At the transition-state theory on rev-vdW-DF2//r2SCAN+rVV10 level, the reaction SiH2Cl2(g) → SiHCl2* + H* (dissociative adsorption) at two top atoms that surface each other across a trough (bare Si and bare Si) on otherwise hydrogen-terminated Si(110) surface (1.25 nm² surface cell) (remark: r2SCAN+rVV10 missed its lab check on barriers; a barrierless path may exist) shows a log10 of the gas-surface reaction rate in s⁻¹ per free site at a reactant gas pressure of 1 Torr and 400 °C of 3.8, a log10 of the gas-surface reaction rate in s⁻¹ per free site at a reactant gas pressure of 1 Torr and 600 °C of 3.4, a log10 of the gas-surface reaction rate in s⁻¹ per free site at a reactant gas pressure of 1 Torr and 800 °C of 3.2 and a log10 of the gas-surface reaction rate in s⁻¹ per free site at a reactant gas pressure of 1 Torr and 1000 °C of 3.1. At the transition-state theory on rev-vdW-DF2//r2SCAN+rVV10 level, the reaction O-SiMe3* + OH → O-SiMe2(OH)* + Me (ligand's substitution by a radical; following O-H* + SiMe3(NMe2) → O-SiMe3* + HNMe2; the grafted Si is bonded to one O of the surface) on hydroxylated α-cristobalite SiO₂(101) with 4.9 single silanols per nm² (1.63 nm² surface cell) (remark: not checked against measurements; a barrierless path may exist; other bonds change too) shows a log10 of the gas-surface reaction rate in s⁻¹ per free site at a reactant gas pressure of 1 Torr and 100 °C of 4.3, a log10 of the gas-surface reaction rate in s⁻¹ per free site at a reactant gas pressure of 1 Torr and 200 °C of 3.9, a log10 of the gas-surface reaction rate in s⁻¹ per free site at a reactant gas pressure of 1 Torr and 300 °C of 3.7 and a log10 of the gas-surface reaction rate in s⁻¹ per free site at a reactant gas pressure of 1 Torr and 400 °C of 3.6.